First-principles data

| formula | system | method | remark | log10 uptake rate ratio (bare Si to Al₂O₃) at 400 °C | log10 uptake rate ratio (bare Si to Al₂O₃) at 500 °C | log10 uptake rate ratio (bare Si to Al₂O₃) at 600 °C |
|---|---|---|---|---|---|---|
| clean Si(100)-p(2×2) with buckled dimers vs. amorphous Al₂O₃ with 7.2 OH/nm² | initial uptake of GeCl4 with no inhibitor, partial pressure of the precursor: 10 Pa | transition-state theory on HSE06-D3(BJ)//r2SCAN+rVV10 (no better than guessing on published processes) | r2SCAN+rVV10 missed its lab check on sticking probabilities; first steps on ideal surfaces, not a film's selectivity; one patch of a glass that a learned potential made; the slab has a lower form; this approach missed its lab check on selectivity; uptake on bare Si may be too low | -0.1 | 0.0 | 0.1 |